First-principles data

Compound, Symmetry, Theory, Result
Cs2LiPuAt6, Fm-3m, r2SCAN+rVV10, EFG asymmetry (At) 0.04
PtNi₄La₂As₃, P4̄m2, r2SCAN, n(Pt 5d) per atom summed over filled states 9.1; DOS-weighted average of E − E_F over occupied Pt 5d states -3.28 eV; n(As 4s) per atom summed over filled states 1.6; DOS-weighted average of E − E_F over occupied As 4s states -11.75 eV; n(As 4p) per atom summed over filled states 3.8; DOS-weighted average of E − E_F over occupied As 4p states -4.08 eV
AuPd₄Ca₂As₃, P4̄m2, r2SCAN, ρλ along the worst axis 15.9 ×10⁻¹⁶ Ω m²
Ba5Au2In, I4/mcm, r2SCAN, n(In 5p) per atom summed over filled states 3.4; DOS-weighted average of E − E_F over occupied In 5p states -0.82 eV